Computed values

Task: estimate the HSE06 hybrid DFT result for triclinic Al3 Cu4 Ga1 Se2 Te6 in P1, no. 1 (remark: doubtful: it includes the strain energy of another functional's geometry).
Answer: energy of mixing from Cu2Ga2SeTe3 and Cu2Al2SeTe3 in the Cm structure -0.848 meV/atom

Q: What does DFT-LDA give for a (101) film of Ti2Ni (about 14 Å thick ({310} on the underlying cubic axes), with Nb for the outermost Ti)?
A: The density of states within about 0.2 eV of the Fermi level is 0.922 states/eV per atom.